Calculated properties

| formula | case | functional | remark | result |
|---|---|---|---|---|
| gas-phase reaction Al(NEtMe)3 + H2S → Al(NEtMe)2(SH) + HNEtMe | - | CCSD(T)//PBE0-D3(BJ) | not checked against measurements; the reactants first form a complex; the barrier from the reactants' complex may be much higher | Δ‡H (one step, 298 K, from separated reactants) -9.9 kJ/mol |
| cleavage of the Si–N bond of the silicon nitride cluster model Si(NH₂)₃-N(SiH₃)₂ by HF in aqueous solution | 3 additional explicit water molecules, 1 M etchant, associative mechanism | ωB97M-V/SMD//B3LYP-D4 | this method missed its lab check | ΔG(INT3, adduct) vs. separated reactants at 25 °C -50.8 kJ/mol; G(TS4) − G(separated reactants) at 25 °C (TS4 involving 2 H transfers) 19.5 kJ/mol; G_rel of the 4th intermediate (adduct, 25 °C, separated reactants as reference) 8.3 kJ/mol; Gibbs free energy of the product complex relative to the separated reactants at 25 °C -71.6 kJ/mol |
| amorphous In-Ga-Zn oxide (In:Ga:Zn = 2:1:2) | O atom (bonded to 2 In and 1 Zn; 2.73 Å from the defect) at an O vacancy holding one H (charge -1; as H on metal; the missing O was bonded to 3 In and 1 Ga; nearest metals Ga at 1.6 Å, In at 2.2 Å, In at 2.4 Å, In at 2.5 Å and Ga at 3.4 Å) | LAK on r2SCAN geometries | such values missed their lab check; a learned potential made the glass; the structure isn't a minimum in HSE06; it may ionize in a larger cell; metals trap two of the electrons, and in HSE06 such forms are almost never as stable as charge +1 | C_Q(¹⁷O) 3.91 MHz |
| α-cristobalite SiO2(101) with 4.9 single silanols per nm² | band of the symmetric C-H stretch of CH3 bonded to C (6 modes per cell) at the reacting site after the step O-H* + Mo(NtBu)2(NMe2)2 → O-Mo(NtBu)2(NMe2)* + HNMe2, 1.6 nm² cell | r2SCAN+rVV10 | such values missed their lab check in r2SCAN+rVV10; the product may have lower forms | min. harmonic freq. in the band 3007 cm^-1; maximum harmonic wavenumber among the band's modes 3022 cm^-1 |